DFT results

ordered W0.75Mo0.25 (P2/m, no. 10) / DFT (PBE) / E_form 0.0 eV/atom
S2 Sn1 Te2 Zr1 (P-6m2, no. 187) / LDA (VWN) / theoretical band gap 0.0 eV
Hf1 Se2, 2D form / DFT (PBE) / ionization potential 5.6 eV
Br2 Mn1 P2 V1 (Pm, no. 6) / MS2 / density of states within about 0.2 eV of the Fermi energy 0.392 states/eV per atom / spin polarization P close to the Fermi level -49.03 % / largest atomic spin magnetic moment 2.007 μ_B
Pt1 S3 Se1 Sn1, 2D form / DFT-LDA / E_form -0.5 eV/atom
Co2 Fe2 Ni3 Pt1 (Pmm2, no. 25), -2.4% uniaxial strain along [100] / DFT (PBE) / theoretical band gap 0.0 eV
O5 Ta1 V1 (Pmm2, no. 25) / DFT (PBE) / a-axis length 3.743 angstrom / unit-cell parameter b 12.49 angstrom / cell parameter along the c axis 3.982 angstrom / mass density 5.562 g/cm^3 / average distance from each atom to its closest neighbor 1.805 angstrom
ordered Si0.25Ge1.75Mo (Pm, no. 6) / r2SCAN meta-GGA / E_form -0.2 eV/atom
Zr2GeSiO8 (I-4), -2% biaxial strain in the (001) plane / DFT (PBE) / theoretical direct gap Eg,dir 4.371 eV
Ruddlesden-Popper Sr2ZrO4 (I4/mmm) / HSE06@PBE / theoretical direct gap Eg,dir 5.296 eV
rock salt GaN (Fm-3m, no. 225) / HSE06@PBE / theoretical direct gap Eg,dir 3.394 eV [observed: GaN (hexagonal, P63mc): band gap 3.5 eV (0 K)]
Na2 O1 (Pn-3m, no. 224) / DFT (PBEsol) / wavenumber of the lowest-lying optical phonon at the Brillouin zone centre (negative if imaginary) -30.37 cm⁻¹
Te2 Zr1 (P-3m1, no. 164), -0.5% biaxial strain in the (0001) plane / TPSS / density of states within about 0.2 eV of the Fermi energy 0.334 states/eV per atom / average Fermi velocity 5.571 10⁵ m/s
Ge2 Si1 (P3m1, no. 156) / GW (G0W0 from LDA) / theoretical band gap 0.7 eV
Lu1 Ni2 Si2 (I4/mmm, no. 139) / r2SCAN meta-GGA / density of states within about 0.2 eV of the Fermi energy 0.567 states/eV per atom
ordered Hf0.5Zr0.5C (R-3m, no. 166), +2% biaxial strain in the (0001) plane, other dimensions held / DFT (PBEsol) / average distance from each atom to its closest neighbor 2.345 angstrom / shortest C–neighbor distance in the first coordination shell 2.339 angstrom / maximum first-shell bond length around carbon 2.361 angstrom